compound, case, method, result
monoclinic gallium oxide, S_O-Sn_Ga, HSE06, metastable charge-state transition level (3+/2+) referenced to the VBM 1.73 eV; metastable charge-state transition level (3+/2+) under the CBM 2.45 eV; metastable charge-state transition level (2+/+) referenced to the VBM 0.56 eV; metastable charge-state transition level (2+/+) under the CBM 3.62 eV
baddeleyite-type hafnium oxide, La_Hf-La_Hf, r2SCAN, metastable charge-state transition level (−/2−) referenced to the VBM 0.34 eV